DFT results

r2SCAN run on Ta6Nb5 (space group C2/m), (001)-oriented surface, 18.5 Å thin film finished: γ_surf = 2.8 J m⁻²
r2SCAN run on UV2 (space group Fd-3m), La replacing U (La_U), 1 out of 8 finished: ΔE_sub = 1.5 eV
PBEsol run on In5NP4 (space group R3m) finished: bulk modulus B = 72 GPa
r²SCAN+D3(BJ) run on VOF2 (space group Imm2), 2D sheet, 1L finished: VBM depth below vacuum = 7.3 eV
HISS run on yuanjiangite (AuSn) finished: near-Fermi-level density of states (DOS, window half-width ≈ 0.4 eV) = 0.274 states/eV per atom
r²SCANh run on Ba2In2O5 (space group Pmm2), Cd replacing In (CdIn) (6-fold site), x_Cd = 25% finished: theoretical energy separation between the highest filled and lowest empty states = 0.000 eV
HSE06 run on Y6Si2SbTe3 (space group P-1), neutral Si vacancy (VSi), 36-atom supercell finished: near-Fermi-level density of states (DOS, window half-width ≈ 0.4 eV) = 0.276 states/eV per atom
HSEsol run on MgYRh4Sb2 (space group R-3m), (11-20) surface, 11.1 Å film finished: near-Fermi-level density of states (DOS, window half-width ≈ 0.2 eV) = 0.414 states/eV per atom
r2SCAN run on BaSr2Ga2Si2 (space group Immm), (010)-oriented surface, 12.1 Å thin film finished: near-Fermi-level density of states (DOS, window half-width ≈ 0.2 eV) = 0.490 states/eV per atom
HSE12 run on CuSn2, film with its surfaces parallel to the (001) planes, roughly 12 Å in thickness, outermost Sn sites occupied by Sb (remark: doubtful) finished: near-Fermi-level density of states (DOS, window half-width ≈ 0.2 eV) = 0.217 states/eV per atom
PBEsol run on VZrCN (space group R-3m) finished: volume per atom = 10 Å³ per atom
HSE03 run on NbMoS3Se (space group Pm), 2D sheet, 2 ML finished: near-Fermi-level density of states (DOS, window half-width ≈ 0.2 eV) = 0.400 states/eV per atom